Q: What does HSE06 give for platinum incorporated on the lanthanum sublattice in rhombohedral LaAlO3 (space group R-3c) (remark: a further charge may be stable)?
A: The most positive stable charge state is 3 e and the lowest value of q among the stable charge states is -3 e.

Task: estimate the DD-RSH-CAM result for Re on Ga's site in Ga7AlAs8 (space group F-43m) (an ordered alloy, on the 4a site with 4 As neighbours at a mean 2.46 Å).
Answer: most positive stable charge state 1 e

Q: What does r2SCAN with HSE06 band edges give for tungsten at an interstitial site in cubic Sc2O3 (remark: a lower state may be missing; a further charge may be stable)?
A: The most positive stable charge state is 6 e and the lowest value of q among the stable charge states is 0.00 e.

Q: What does r2SCAN with HSE06 band edges give for chlorine at an interstitial site in MgZn7Se8 (magnesium zinc selenide) (space group F-43m) (ordered alloy) (remark: a lower state may be missing)?
A: The most positive stable charge state is 1 e and the lowest value of q among the stable charge states is -1 e.

Q: What does DD-RSH-CAM give for platinum at an interstitial site in In4AsP3 (space group P-43m) (ordered alloy) (remark: a lower state may be missing; this method missed its lab check)?
A: The most positive stable charge state is 1 e and the lowest value of q among the stable charge states is 0.00 e.

Task: estimate the DD-RSH-CAM result for yttrium incorporated on the tellurium sublattice in α-TeO2 (remark: a further charge may be stable; this method missed its lab check).
Answer: most positive stable charge state 3 e and lowest value of q among the stable charge states -1 e

Task: estimate the r2SCAN with HSE06 band edges result for argon at an interstitial site in zinc-blende ZnS (remark: the carriers may be the host's own; a lower state may be missing).
Answer: most positive stable charge state 2 e and lowest value of q among the stable charge states 0.00 e

Task: estimate the DD-RSH-CAM result for niobium incorporated on the aluminum sublattice in Al4Sb3As (space group P-43m) (ordered alloy).
Answer: most positive stable charge state 1 e

Q: What does DD-RSH-CAM give for Pb on Cd's site in Mg3CdTe4 (space group P-43m) (an ordered alloy)?
A: The most positive stable charge state is 2 e and the lowest value of q among the stable charge states is 0.00 e.

Task: estimate the HSE06 result for lithium at an interstitial site in Ge4SeS3 (space group P-1) (ordered alloy) (remark: a lower state may be missing; this method missed its lab check).
Answer: most positive stable charge state 1 e and lowest value of q among the stable charge states 0.00 e

Q: What does r2SCAN with HSE06 band edges give for bismuth incorporated on the indium sublattice in hexagonal InN (remark: a further charge may be stable; this method missed its lab check)?
A: The most positive stable charge state is 2 e and the lowest value of q among the stable charge states is 1 e.

Task: estimate the HSE06 result for iridium incorporated on the titanium sublattice in rhombohedral BaTiO3 (remark: a charge may not be stable).
Answer: most positive stable charge state 4 e